DFT results

When a pair made of Zn at the Ga position and Ti at the Ga position (Zn_{Ga}–Ti_{Ga}) in monoclinic Ga2O3 (charge +1, spin 1/2, on the Ga site with 4 O at a mean 1.84 Å and the Ga site with 6 O at a mean 2.00 Å, about C1 symmetry, nucleus: Ti with 6 O at 1.81 to 2.14 Å, part of the defect, 4.65 Å from the atom with the most spin) is calculated with r2SCAN on HSE06 geometries (remark: transition-metal guests' couplings missed their lab check; in a test radical the isotropic part was over 25% off the all-electron value), the ⁴⁷Ti isotropic hyperfine coupling constant is 0.01 MHz and the ⁴⁷Ti anisotropic hyperfine coupling b (A∥ = a + 2b) is -0.04 MHz.